monoclinic K₃GeSe₃ (C2/m, #12), neutral vacant Se site (7-fold site), 28-atom cell by HSE06 => theoretical widest gap near the Fermi level 2.203 eV, theoretical gap between filled and empty levels 2.203 eV
tetragonal TlCuMnSe₂ (I-4m2, #119), Al replacing Mn, 1 in 5 by PBEsol+DMFT (remark: not the ground state) => largest lasting moment of a d shell in the paramagnet 4.692 μB, largest instantaneous moment of a d shell 4.727 μB
(10-10) hexagonal Ca₃RhGa₃Ge₂ surface (P-62m, #189), 17.8 Å film by r2SCAN => work function 2.95 eV
Zr4N (Pm-3m), C substituting for N, 1 in 8 by r²SCAN+rVV10 => density of states within about 0.4 eV of the Fermi level 0.816 states/eV per atom
Cs2CdGeTe4 (I-42m), (100) surface, 18.0 Å film by r²SCAN+D3(BJ) => ionization potential 5.28 eV
(100) tetragonal PtB surface (I4/mmm, #139), 9.5 Å film by HSE06 => density of states within about 0.2 eV of the Fermi level 0.231 states/eV per atom
orthorhombic Cu₃AsS₄ (Pmn2₁, #31), Ni replacing Cu (site 1 of 2), 1 in 12 by BEEF-vdW (remark: doubtful: it includes the strain energy of another functional's geometry) => substitution energy 0.29 eV
(100) monoclinic Hf₄ZrC₂N₃ surface (C2/m, #12), 14.0 Å film by HSE12 => theoretical band gap 0.00 eV
tetragonal In₃Al₂Sb₅ (I-4m2, #119), neutral vacant In site (site 1 of 2), 30-atom cell, from the pure elements by LDA (remark: doubtful: it includes the strain energy of another functional's geometry) => formation energy 2.71 eV
(001) monoclinic CuIn₂Sb₂ surface (P2₁/c, #14), 5.6 Å film by HSE06 (remark: doubtful) => density of states within about 0.2 eV of the Fermi level 0.207 states/eV per atom
monoclinic Pb₃Sn₃SeTe₅ (P2/m, #10), Bi replacing Pb (next to 6 Te), 1 in 6 by BEEF-vdW => substitution energy 0.98 eV
orthorhombic SrAg₂Al₅ (Immm, #71) by r2SCAN => density of states within about 0.4 eV of the Fermi level 0.275 states/eV per atom
monoclinic MgPb₄S₄Se (Cm, #8), Te replacing S (site 4 of 4), 1 in 12 by HSE06 => theoretical widest gap near the Fermi level 0.980 eV, theoretical gap between filled and empty levels 0.980 eV
Fe5Pt2PdNi2 (P4/mmm) by PET-OMat-S (machine-learned potential) => bulk modulus 179 GPa
(11-20) hexagonal FrPbCO₃F surface (P-6m2, #187), 10.8 Å film by PET-MAD-S 1.6 (machine-learned potential) (remark: doubtful: the cells may differ in a second way, such as a distortion that only some of them made, so their differences needn't come from the stated change) => surface energy 0.20 J/m2
monoclinic Sc₄In₄Te₃Se₅ (Cm, #8) by r2SCAN => mean distance from Te to its 3 nearest neighbours 2.966 Å, mean distance from Se to its 3 nearest neighbours 2.716 Å